With r2SCAN+rVV10 on rescaled rev-vdW-DF2 geometries, we obtain for Mg in place of one Sc atom 2.6 Å below the Sc-terminated ScSi(010) surface (axes c < a < b) (remark: the same calculation in rev-vdW-DF2 missed its lab check on pure metals; run without spin, though it may be magnetic) a reaction energy ΔE for host + Mg(s) → Mg-substituted host + Sc(s) of 1.84 eV.
With r2SCAN ΔSCF on r2SCAN+rVV10 geometries, we obtain for an O atom (bonded to H and C, and to Ga of the surface) of intact adsorbed MeOH on pristine GaN(101̄0) (coverage 1.01 per nm²) (remark: not checked against measurements; at best metastable, as a reacted form is lower) an O 1s BE shift from O bonded to H and C in methanol vapor of 0.38 eV, an initial-state part of the O 1s shift (relative to O bonded to H and C in gaseous MeOH) of 2.67 eV and a final-state (screening) part of the O 1s shift (relative to O bonded to H and C in gaseous MeOH) of -2.29 eV.
Calculations on Sn(NMe2)4 adsorbed on hydroxylated monoclinic HfO2(001), with 7.6 bridging OH per nm² (coverage 0.95 per nm², intact) with r2SCAN+rVV10 (remark: at best metastable, as a reacted form is lower in r2SCAN+rVV10) yield a shortest adsorbate–surface N–Hf distance of 2.46 Å, a shortest adsorbate–surface Sn–O distance of 2.20 Å, a minimum H-bond length, surface O-H···N (H···acceptor distance) of 1.58 Å, a largest Sn-N bond length change, adsorbed minus free molecule of 0.098 Å, a largest C-N bond length change, adsorbed minus free molecule of 0.034 Å and a largest C-H bond length change, adsorbed minus free molecule of -0.013 Å.
Calculations on Co diffusing interstitially in theta-aluminium oxide in C2/m (path: the lowest for long-range travel along one line, charge 0) with r²SCAN (remark: a rival form or path lies close; the supercell may bias an open shell's anisotropy; not checked against measurements) yield a slope of migration energy vs. tensile biaxial strain in the (001) plane of -15 meV/% and a strain sensitivity of the diffusion (migration) barrier, ∂Em/∂ε, uniaxial stress along [100], tension positive of 4 meV/%.
Calculations on C on Si's site next to N on C's site in 4H-SiC in P63mc (4H polytype, charge 0, spin 1/2, on the hexagonal site of C and the quasi-cubic site of Si, about Cs symmetry, nucleus: Si with 4 C at 1.88 to 1.94 Å, 3.05 Å from the atom with the most spin, mean of 2 alike) with r2SCAN on HSE06 geometries yield a Voronoi spin population of the atom of 0.016 electrons.
Calculations on a W atom (bonded to O and 4 Cl, and to 2 Ir of the surface) of intact adsorbed WOCl4 on clean Ir(111) surface (coverage 0.98 per nm²) with r2SCAN ΔSCF on r2SCAN+rVV10 geometries (remark: not checked against measurements; partly dissociated, with a bond stretched by over 18%; at best metastable, as a reacted form is lower; less sure for a transition metal in a compound) yield a ΔBE(W 4f7/2) vs. W bonded to O and 4 Cl in WOCl₄(g) (adsorbate-free surface work function added) of -4.31 eV, an initial-state part of the W 4f7/2 shift (relative to W bonded to O and 4 Cl in gaseous WOCl4, after adding the adsorbate-free surface's work function) of -1.00 eV and a final-state (screening) part of the W 4f7/2 shift (relative to W bonded to O and 4 Cl in gaseous WOCl4, after adding the adsorbate-free surface's work function) of -3.31 eV.
With rev-vdW-DF2, we obtain for subsurface F interstitial in Ru/Si-terminated RuSi(110) with the CsCl structure (1.4 F atoms/nm², most stable site 2.15 to 4.3 Å deep) a maximum host-atom displacement of 1.10 Å and an elastic energy of the host crystal of 2.87 eV.
With harmonic transition-state theory on r2SCAN+rVV10//rev-vdW-DF2, we obtain for CHCHCHCHCH* → CHCHCHCHC* + H* on the Si-terminated Mo₅Si₃(110) surface (remark: the same calculation in rev-vdW-DF2 missed its lab check on barriers) a log10 of the forward rate constant in s⁻¹ at 200 °C of 4.0, a log10 of the forward rate constant in s⁻¹ at 300 °C of 5.6, a log10 of the forward rate constant in s⁻¹ at 400 °C of 6.8 and a log10 of the reverse rate constant in s⁻¹ at 300 °C, per site at unit coverages of 4.5.
With HSE06-D3(BJ)//r2SCAN+rVV10, we obtain for the reaction SiH4(g) → SiH3* + H* (dissociative adsorption) at two atoms of one trimer (bare As and bare As) on (2×2) reconstruction of clean GaAs(111)B (1.66 nm² cell) (remark: r2SCAN+rVV10 missed its lab check on barriers; a lower path may exist; other bonds change too) an activation energy for the back reaction of 0.54 eV.
With optB86b-vdW on r2SCAN geometries, we obtain for a substitutional Sn impurity at the Nb site (Sn_Nb) in NbN (niobium mononitride) in P6̄m2 (rich limits set by the pure elements or spontaneous vacancies, ignoring other compounds) (remark: not checked against measurements) a heat of solution of bulk tin at the Nb-rich limit of 5.06 eV and a heat of solution of bulk tin at the N-rich limit of 2.39 eV.
Calculations on a substitutional Na impurity at the Ga site (Na_Ga) in β-gallia (on the Ga site with 6 O neighbours at a mean 2.00 Å, net spin 2 μB at charge +2 and 1 μB at charge +1) with DD-r2SCAN (remark: such values missed their lab check) yield a lattice relaxation energy in charge state +2, starting from the relaxed structure of charge state +1 of 1.17 eV, a Huang–Rhys factor in charge state +2, starting from the geometry of charge state +1 of 29, an effective vibrational quantum ħΩ at charge +2 along the generalized coordinate Q between charge states +2 and +1 of 34 meV, a lattice relaxation energy in charge state +1, starting from the relaxed structure of charge state +2 of 1.33 eV, a Huang–Rhys factor in charge state +1, starting from the geometry of charge state +2 of 30 and an effective vibrational quantum ħΩ at charge +1 along the generalized coordinate Q between charge states +2 and +1 of 39 meV.
With r2SCAN ΔSCF on HSE06 geometries, we obtain for a Si atom (bonded to 3 O at 1.63 to 1.65 Å and 1 Si at 2.41 Å; 1.5 Å from the defect's centre; 1.3 Å into the amorphous SiO2 from the interface) at an O vacancy (charge 0; 2.7 Å into the amorphous SiO2 from the interface) in a stack of SiO₂/strained-Si₀.₅Ge₀.₅(001) (in-plane lattice constant of Si) (remark: atoms' shifts narrowly missed their lab check; one small model of the interface; the alloy is an ordered stand-in; the frozen core made Si's shifts 12% too large in test molecules; includes this model's interface dipole) a Si 2p core-level shift (CLS) from the mean binding energy inside the Si₀.₅Ge₀.₅ in the absence of the defect of 3.16 eV.
With HSE06 on r2SCAN+rVV10 geometries, we obtain for layered hexagonal phase of GaN containing beryllium at 8.33% and hafnium at 8.33% of the cation sites, constrained to stay flat (stress-free, one quasi-random Ga40Be4Hf4N48 cell) (remark: not checked against measurements) a VBM relative to wurtzite, aligned at the anions of 0.51 eV and a ΔCBM vs. wurtzite, anion alignment of -0.05 eV.
With RPBE ΔSCF on r2SCAN+rVV10 geometries, we obtain for a Ti atom (in C6H18N3Ti; bonded to 3 N, and to 3 N of the surface) of the adsorbed product of the step N-Ti(NEtMe)3* + NH3 → N-Ti(NH2)(NEtMe)2* + HNEtMe (earlier: Ti(NEtMe)4 binds at N-H and loses NEtMe as HNEtMe) on NH-terminated TiN(111) (1 ML of NH on the sites of the next N layer) (coverage 1.08 per nm²) (remark: not checked against measurements; an idealized termination; the product may have lower forms; less sure for a transition metal in a compound) a core-level Ti 2p3/2 binding-energy shift (relative to Ti bonded to 4 N in gaseous Ti(NEtMe)4, after adding the adsorbate-free surface's work function) of -2.22 eV.
With harmonic transition-state theory on r2SCAN+rVV10//rev-vdW-DF2, we obtain for HI dissociation (HI* → H* + I*) on Al/Co-terminated CoAl(110) carrying 3.3 preadsorbed I per square nanometre (0.91 nm² cell) (remark: the same calculation in rev-vdW-DF2 missed its lab check on clean surfaces' barriers; any barrier to entering the layer is left out; the saddle is mainly another motion than the bond's breaking; the slab's lower magnetic state isn't used) a log10 of the unblocked reaction probability per gas-surface encounter at 300 °C (no blocking by the layer) of 0.0.
With r2SCAN+rVV10, we obtain for a surface Ru atom (bonded to 9 Ru, and to Cl of the adsorbate; 1.2 Å below the adsorbate-free surface's top heavy atom) beside intact adsorbed WOCl4 on (0001) face of ruthenium with 25% of its hcp hollows filled by oxygen in a 2×2 superstructure (coverage 0.99 per nm²) (remark: at best metastable, as a reacted form is lower) a smallest bonded Ru–Ru distance of 2.59 Å, a maximum Ru–Ru bond length of 2.74 Å and a substrate–adsorbate bond distance d(Ru–Cl) of 2.48 Å.
Calculations on the surface reaction Ti(CH₃)Cl₃* → Ti(CH₂)Cl₃* + H* on aluminum-terminated Al₃Ti(110) precovered with 7.1 CH₃/nm² (1.4 nm² cell) with harmonic transition-state theory on rev-vdW-DF2 (remark: this method missed its lab check on clean surfaces' barriers; an adsorbed state may be short-lived; the layer has a lower arrangement that the search missed; the layer rearranges into a higher form than its reference, and a lower one may exist; the search may have missed a lower arrangement of the layer; the layer is metastable; a lower path may have been missed; may be too fast, as any rise to the separated fragments isn't counted) yield a log10 of the forward rate constant in s⁻¹ at 200 °C of -7.2, a log10 of the forward rate constant in s⁻¹ at 300 °C of -3.9 and a log10 of the forward rate constant in s⁻¹ at 400 °C of -1.5.
With detailed balance with unit sticking on r2SCAN+rVV10//rev-vdW-DF2, we obtain for Al(C₂H₅)₂Cl adsorbed on the Al/Rh termination of RhAl(110) (remark: the same calculation in rev-vdW-DF2 missed its lab check on binding energies) a log10 k_des(200 °C) in s⁻¹ of -2.8 and a log10 k_des(300 °C) in s⁻¹ of 0.8.
Calculations on a K interstitial adjacent to a substitutional Sn impurity at the Si site (Kᵢ–Sn_Si) in alpha-quartz silicon dioxide (charge +1, atom: K with 8 O at 2.43 to 2.97 Å and 4 Si at 2.96 to 3.10 Å, part of the defect) with PBEsol ΔSCF on r2SCAN geometries (remark: such values missed their lab check, which had only other elements) yield a K 2p core-level shift with respect to the potassium interstitial in the +1 charge state of -0.15 eV.
With optB86b-vdW on r2SCAN geometries, we obtain for Rh migration by the vacancy mechanism in MoSi2 in I4/mmm (starting from Rh on Si's site and a vacancy of Si, whose lowest pair has Rh moved to Mo's site) (remark: not checked against measurements; may not be converged with the cell's size; the host rearranges differently round the pair and the lone vacancy) an Eb(solute–vacancy), with Eb > 0 for attraction of 0.83 eV.
With HSE06, we obtain for a substitutional F impurity at the Se site (F_Se) in ordered Mg₀.₂₅Zn₀.₇₅Se in P4̄3m (an ordered alloy) a closest fluorine–magnesium distance, charge state +1 of 1.88 Å, a displacement of F from the lattice site in charge state +1 of 0.72 Å, a closest fluorine–magnesium distance, charge state -1 of 1.86 Å and a displacement of F from the lattice site in charge state -1 of 1.26 Å.
Calculations on a substitutional Ni impurity at the Al site (Ni_Al) in wurtzite aluminium nitride (charge 0, spin 3/2, about C3v symmetry) with HSE06 yield an integrated spin density summed over all Al sites of 0.08 electrons, an integrated spin density summed over all N sites of 0.94 electrons and an integrated spin density summed over all Ni sites of 1.98 electrons.
With optB88-vdW//rev-vdW-DF2, we obtain for CH₃CH₂CH₂CH₃* → CH₃CH₂CH₂CH₂* + H* on the Al-terminated Ni₂Al₃(101̄1) surface (remark: the same calculation in rev-vdW-DF2 missed its lab check) a forward activation barrier from the adsorbed reactant of 1.22 eV and an energy of the activated complex relative to the reactant in the gas phase of 0.74 eV.
With r²SCAN, we obtain for an O-site vacancy adjacent to a substitutional N impurity at the O site (V_O–N_O) in rhombohedral lanthanum aluminum oxide in R3̄c (in its lowest form at each charge) (remark: rough, as the host's stress is far from linear; not checked against measurements) a defect relaxation volume for q = 0 of 1.2 Å^3.
With r2SCAN on r2SCAN+rVV10 geometries, we obtain for reacted acetic acid (split into C2H3O2 (on La) and H (on O)) on hydroxylated hexagonal La2O3(0001), with 10.0 OH per nm² (coverage 0.83 per nm²) (remark: one of several forms of this termination; the surface is metastable, as it has a lower form; other products may be lower) a ΔE_vac relative to the adsorbate-free surface of 0.41 eV.
Calculations on a F interstitial adjacent to a substitutional F impurity at the O site (Fᵢ–F_O) in monoclinic zirconium oxide (charge +1, spin 1/2, on the O site with 3 Zr at a mean 2.09 Å, about C1 symmetry, nucleus: Zr with 7 O at 2.06 to 2.27 Å, 2.16 Å from the atom with the most spin) with PBEsol on HSE06 geometries yield a ⁹¹Zr quadrupole coupling constant CQ of 15.7 MHz and a Voronoi spin population of the atom of -0.013 electrons.
With B3LYP-D4/C-PCM, we obtain for the fifth transition state in the aqueous cleavage of the Si-N bond of Si(NH2)2(OH)-NHSiH3 (a cluster model of silicon nitride) by water (6 further explicit waters, in pure water, associative path; at this point: H transfer) a distance between the central Si and the leaving N of 1.978 Å and an imaginary-mode frequency νi (magnitude) of 370 cm-1.
Calculations on those unreacted S-H bonds that were held in place (2 per cell) around the step S-H* + MoO2Cl2 → S-MoO2Cl* + HCl on SH/H-terminated Ge(100)-(2×1) (one of each per dimer, all SH on the same side of the dimer row) (1.3 nm² cell) with finite-field PBEsol (remark: not checked against measurements; each bond is taken as a local mode) yield a summed IR stretch intensity (before the step, E ⊥ surface) of 0.0 km/mol.
With DD-r2SCAN, we obtain for a substitutional C impurity at the N site adjacent to a substitutional C impurity at the B site (C_N–C_B) in c-boron nitride (in its lowest form at each charge) (remark: not checked against measurements) a lowest principal elastic dipole moment at charge +1 and EF = Ev (positive sign: defect expands the lattice) of -1.2 eV, a second-largest principal value of the elastic dipole tensor Pij at q = +1 with the Fermi level at the valence band edge (positive sign for expansion) of 3.0 eV and a largest eigenvalue of the defect force-dipole tensor at charge +1, with the Fermi level at the valence band edge (positive when the defect expands the lattice) of 4.0 eV.
Calculations on a Ga atom (bonded to 5 O; 3.90 Å from the defect) at an O vacancy holding two H (charge 0; as two H on metals; the missing O was bonded to 3 Ga; nearest metals Ga at 1.9 Å, Ga at 2.0 Å, Ga at 2.1 Å, Ga at 3.7 Å and Ga at 3.9 Å) in amorphous In-Ga oxide (In:Ga = 1:5) with r²SCAN (remark: such values missed their lab check; a learned potential made the glass) yield a C_Q (e²qQ/h) of ⁷¹Ga of -25.5 MHz and a quadrupole asymmetry parameter η of 0.55.
Calculations on the first transition state in the aqueous cleavage of the Si-O bond of Si(OH)3-OGe(OH)3 (a cluster model of SiGe's oxide) by H2F3⁻ (3 further explicit waters, etchant at 1 mol/L, associative path; at this point: Si-F forms) with ωB97M-V/SMD//B3LYP-D4 yield a Si-O WBO (bond to leaving group) of 0.71, a central Si atomic charge (IAO) of 1.91 e, an IAO charge on the leaving O of -0.98 e and a Si-F Wiberg bond order (forming bond) of 0.22.
Calculations on Ru(chd)(CO)3 adsorbed on Al-terminated RuAl(100) precovered with 1.9 CH3CH(CH2)CH3 per nm² (1.61 nm² cell, chd: 1,3-cyclohexadiene) with rev-vdW-DF2 (remark: this method missed its lab check on clean surfaces) yield an adsorption energy ΔE_ads (exothermic negative) of -1.48 eV and a ΔΔE_ads vs. clean surface (positive = weaker binding) of -0.24 eV.